Calculated properties

DFT (PBEsol) run on CaCoPdGe₂ (I4̄m2), neutral Co monovacancy (VCo), 25 atoms per supercell finished: mean outward shift of the defect site's first shell of neighbours = -0.014 Å, largest shift of a host atom = 0.052 Å
DFT (r2SCAN) run on YHfPt₆ (P4/mmm), neutral Y monovacancy (VY), 32 atoms per supercell finished: mean outward shift of the defect site's first shell of neighbours = -0.068 Å, largest shift of a host atom = 0.110 Å
DFT (r2SCAN) run on MnIn₂HfO₆ (R3), neutral Hf on the Mn site (HfMn), 40 atoms per supercell finished: mean outward shift of the defect site's first shell of neighbours = -0.134 Å, largest shift of a host atom = 0.815 Å
DFT (r2SCAN) run on La₄SbTe₇ (P4̄m2), neutral Te monovacancy (VTe) (site 3 of 5), 24 atoms per supercell finished: mean outward shift of the defect site's first shell of neighbours = 0.008 Å, largest shift of a host atom = 0.060 Å
DFT (r2SCAN) run on AgIn3Sb2Te2 (P-4m2), neutral In-on-Te antisite, 32-atom cell finished: mean outward shift of the defect site's first shell of neighbours = 0.050 Å, largest shift of a host atom = 0.355 Å
DFT (r2SCAN) run on BaCaMgAu₂ (I4̄m2), neutral Ca monovacancy (VCa), 25 atoms per supercell finished: mean outward shift of the defect site's first shell of neighbours = -0.123 Å, largest shift of a host atom = 0.331 Å
DFT (r2SCAN) run on Cd₂HgSe₃ (P2₁), neutral Cd on the Hg site (CdHg), 24 atoms per supercell finished: mean outward shift of the defect site's first shell of neighbours = -0.018 Å, largest shift of a host atom = 0.023 Å
DFT (r2SCAN) run on Pt₉ZnSn₂ (P4/mmm), neutral Zn on the Pt site (ZnPt) (site 3 of 4), 24 atoms per supercell finished: mean outward shift of the defect site's first shell of neighbours = -0.035 Å, largest shift of a host atom = 0.065 Å
DFT (r2SCAN) run on SnGeSeTe (R3m), neutral Te on the Se site (TeSe), 28 atoms per supercell finished: mean outward shift of the defect site's first shell of neighbours = 0.074 Å, largest shift of a host atom = 0.129 Å
DFT (r2SCAN) run on InAlPAs (Pmm2), neutral As on the In site (AsIn) (next to 2 As and 2 P), 32 atoms per supercell finished: mean outward shift of the defect site's first shell of neighbours = -0.005 Å, largest shift of a host atom = 0.040 Å
DFT (r2SCAN) run on Hf₂Pt₃Pd₃ (P6₃/mmc), neutral Hf monovacancy (VHf) (site 1 of 2), 32 atoms per supercell finished: mean outward shift of the defect site's first shell of neighbours = -0.008 Å, largest shift of a host atom = 0.065 Å
DFT (r2SCAN) run on In₂Ga₂S₃Se₃ (C2), neutral In on the Ga site (InGa), 30 atoms per supercell finished: mean outward shift of the defect site's first shell of neighbours = 0.098 Å, largest shift of a host atom = 0.138 Å
DFT (r2SCAN) run on Ta4Mo2RuCo (R-3m), neutral Ta vacancy (next to 1 Co, 4 Mo and 3 Ru), 32-atom cell finished: mean outward shift of the defect site's first shell of neighbours = 0.018 Å, largest shift of a host atom = 0.086 Å
DFT (r2SCAN) run on BaCaSn₂O₆ (Pmn2₁), neutral Ca on the Ba site (CaBa), 40 atoms per supercell finished: mean outward shift of the defect site's first shell of neighbours = -0.066 Å, largest shift of a host atom = 0.251 Å
DFT (r2SCAN) run on Ru₆Al₅P (Immm), neutral Ru monovacancy (VRu) (next to 7 Al, 1 P and 6 Ru), 24 atoms per supercell finished: mean outward shift of the defect site's first shell of neighbours = -0.005 Å, largest shift of a host atom = 0.139 Å
DFT (PBEsol) run on Au₇AgSn₂Sb₂ (C2/m), neutral Au monovacancy (VAu) (12-fold site), 24 atoms per supercell finished: mean outward shift of the defect site's first shell of neighbours = -0.029 Å, largest shift of a host atom = 0.052 Å
DFT (r2SCAN) run on nickel carbide (P6₃22), neutral C on the Ni site (CNi), 24 atoms per supercell finished: mean outward shift of the defect site's first shell of neighbours = -0.546 Å, largest shift of a host atom = 0.770 Å
DFT (r2SCAN) run on Ti₅Mn₄Co (P4/mmm), neutral Ti monovacancy (VTi) (site 2 of 3), 40 atoms per supercell (remark: doubtful) finished: mean outward shift of the defect site's first shell of neighbours = -0.038 Å, largest shift of a host atom = 0.186 Å
DFT (r2SCAN) run on Zr₅C₄N (Immm), neutral N on the C site (NC) (site 1 of 2), 30 atoms per supercell finished: mean outward shift of the defect site's first shell of neighbours = 0.012 Å, largest shift of a host atom = 0.019 Å
DFT (r2SCAN) run on SrRhGe3 (I4mm), neutral Ge vacancy (4-fold site), 25-atom cell finished: mean outward shift of the defect site's first shell of neighbours = 0.094 Å, largest shift of a host atom = 0.123 Å
DFT (r2SCAN) run on NiAg2Al4 (I4mm), neutral Al vacancy (next to 4 Ni), 35-atom cell finished: mean outward shift of the defect site's first shell of neighbours = 0.003 Å, largest shift of a host atom = 0.096 Å
DFT (r2SCAN) run on Li2ReO3 (R-3c), neutral Li-on-Re antisite, 48-atom cell finished: mean outward shift of the defect site's first shell of neighbours = 0.135 Å, largest shift of a host atom = 0.171 Å
DFT (r2SCAN) run on Zr₂Cu₂Si₂AsP (P4mm), neutral As monovacancy (VAs), 32 atoms per supercell finished: mean outward shift of the defect site's first shell of neighbours = -0.044 Å, largest shift of a host atom = 0.119 Å
DFT (r2SCAN) run on Cd₂Zn₅Te₇ (R3m), neutral Zn monovacancy (VZn) (site 5 of 5), 42 atoms per supercell finished: mean outward shift of the defect site's first shell of neighbours = -0.101 Å, largest shift of a host atom = 0.138 Å
DFT (r2SCAN) run on TiMoPd₆ (Pmm2), neutral Ti monovacancy (VTi), 32 atoms per supercell finished: mean outward shift of the defect site's first shell of neighbours = -0.004 Å, largest shift of a host atom = 0.044 Å
DFT (r2SCAN) run on Fe₄Co₃Ni (R3̄m), neutral Co monovacancy (VCo) (site 2 of 2), 32 atoms per supercell finished: mean outward shift of the defect site's first shell of neighbours = -0.084 Å, largest shift of a host atom = 0.100 Å
DFT (r2SCAN) run on In₃AlN₃As (Pm), neutral In on the As site (InAs), 32 atoms per supercell finished: mean outward shift of the defect site's first shell of neighbours = -0.071 Å, largest shift of a host atom = 0.743 Å
DFT (PBEsol) run on SrRh₄Ga₆ (P6̄m2), neutral Ga monovacancy (VGa) (5-fold site), 33 atoms per supercell finished: mean outward shift of the defect site's first shell of neighbours = -0.029 Å, largest shift of a host atom = 0.097 Å
DFT (r2SCAN) run on SnGe2Si13 (Cm), neutral Ge vacancy (next to 1 Ge, 2 Si and 1 Sn), 32-atom cell finished: mean outward shift of the defect site's first shell of neighbours = -0.261 Å, largest shift of a host atom = 0.832 Å
r2SCAN+D3(BJ) run on In2Bi2Se5 (P-3m1), neutral Se vacancy (next to 6 In), 36-atom cell finished: mean outward shift of the defect site's first shell of neighbours = -0.228 Å, largest shift of a host atom = 0.953 Å
DFT (r2SCAN) run on ZrNb₄VN₆ (R3), neutral N monovacancy (v_N) (site 1 of 2), 48 atoms per supercell finished: mean outward shift of the defect site's first shell of neighbours = 0.015 Å, largest shift of a host atom = 0.065 Å
DFT (r2SCAN) run on AgCu2 (C2/m), neutral Cu-on-Ag antisite (12-fold site), 36-atom cell finished: mean outward shift of the defect site's first shell of neighbours = -0.035 Å, largest shift of a host atom = 0.067 Å